Simulation summary

Crystal, System, Functional, Remark, Result
α-cristobalite SiO2(101) slab bearing 4.9 single silanols (≡Si-OH) per square nanometer of surface, "band of the C-H stretch of CH bonded to two C and Hf (5 modes per cell) at the reacting site after the step O-H* + HfCp(NMe2)3 → O-Hf(C5H5)(NMe2)2* + HNMe2, cell covering 1.6 square nanometres", r2SCAN+rVV10, the product may have lower forms, mean bond length ⟨r⟩ of the stretching bonds 1.081 Å; Cartesian interatomic force constant along the bond 33.6 eV/Å²
2×1-reconstructed (100) face of silicon with one hydrogen atom chemisorbed on every dimer atom, "band of the symmetric Al-C stretch of CH3 bonded to Al (mixed with the rock of CH3 bonded to Al; one mode per cell) at the reacting site after the step Si-H* + AlMe3 → Si-AlMe2* + CH4, cell covering 1.2 square nanometres", r2SCAN+rVV10, the product may have lower forms, mean bond length ⟨r⟩ of the stretching bonds 1.951 Å; Cartesian interatomic force constant along the bond 12.2 eV/Å²; share of the assigned vibration in the band 64 %